{"formula": "BeMg2Te3", "sg": "Cmc21, orthorhombic", "xc": "HSE06", "computed bandgap energy [eV]": 3.49}
{"formula": "Cu6PbSe8W", "sg": "F-43m, cubic", "xc": "PET-OMAD-S (machine-learned potential)", "longitudinal acoustic velocity (polycrystalline average) [km s⁻¹]": 3.354, "transverse wave speed c_T in a polycrystalline solid [km s⁻¹]": 1.629, "θ_D from elastic constants [K]": 193.8}
{"formula": "F6FeK", "sg": "R-3, rhombohedral", "xc": "DD-r2SCANH", "largest local magnetic moment (spin contribution) [Bohr magnetons]": 3.211}
{"formula": "MoTi2S4Se2", "sg": "P-3m1", "xc": "r2SCAN+rVV10", "remark": "doubtful", "density of states within about 0.2 eV of the Fermi energy [states/eV per atom]": 0.327}
{"formula": "1T-HfSe2", "sg": "P-3m1", "xc": "optB88-vdW", "V/N [Å³/atom]": 25.7}
{"formula": "C6H2Br2N2O", "sg": "P212121, orthorhombic", "case": "pressure: 1 GPa", "xc": "HSE06+D3", "computed minimum direct band gap [eV]": 2.907}
{"formula": "CuZrF6 (copper(II) hexafluorozirconate)", "sg": "P-1, triclinic", "xc": "GGA-PBEsol", "largest local magnetic moment (spin contribution) [Bohr magnetons]": 0.777}
{"formula": "Cl4I2K2Sn", "sg": "I4/mmm, tetragonal", "xc": "GW (G₀W₀@r2SCAN)", "computed bandgap energy [eV]": 3.75}
{"formula": "Pb2TiZn", "sg": "P4/mmm, tetragonal", "xc": "GGA-PBEsol", "lowest zone-centre optic mode frequency (negative when imaginary) [cm⁻¹]": -35.85}
{"formula": "CoCu8Fe", "sg": "Cmmm, orthorhombic", "xc": "MACE-MPA-0 (machine-learned potential)", "K_0 [GPa]": 140}
{"formula": "Al5AuMn4", "sg": "P4/mmm, tetragonal", "xc": "PBEsol+SOC", "density of states within about 0.2 eV of the Fermi energy [states/eV per atom]": 0.507, "largest local magnetic moment (spin contribution) [Bohr magnetons]": 2.223, "largest orbital moment magnitude on any atom [Bohr magnetons]": 0.034}
{"formula": "AgNi5Sn2", "sg": "R3m, rhombohedral", "case": "pressure: 2 GPa", "xc": "SevenNet-0 (machine-learned potential)", "V/N [Å³/atom]": 13.9}
{"formula": "As2FeRhSr", "sg": "F222, orthorhombic", "case": "ordered, space group F222", "xc": "GGA-PBEsol", "remark": "doubtful: it relaxed to a cell whose proportions differ from the given one's by over 8%", "density of states within about 0.4 eV of the Fermi energy [states/eV per atom]": 0.523, "energy relative to the ordered I-4m2 structure [meV per atom]": -26.68}
{"formula": "FScSe", "sg": "C2/m, monoclinic", "xc": "r2SCAN+D3(BJ)", "K_0 [GPa]": 79}
{"formula": "SbOBr (antimony oxybromide)", "sg": "P4/nmm, tetragonal", "case": "+1.5% (001) biaxial strain", "xc": "rev-vdW-DF2", "CBM effective mass [m₀]": 0.39}
{"formula": "H7SrTa", "sg": "P21/m, monoclinic", "case": "pressure: 3 GPa", "xc": "LMBJ", "remark": "doubtful", "CBM effective mass [m₀]": 2.15}